DFT results

r²SCAN+rVV10 predicts that polar orthorhombic (Pca21) HfO2 ((001) film at -2% biaxial strain) has a cell volume divided by the number of cation sites of 32.21 Å³, a mean polar off-site displacement of the anion sublattice from fluorite of 0.300 Å and a σin-plane, mean (+ tensile, − compressive) of -10.7 GPa.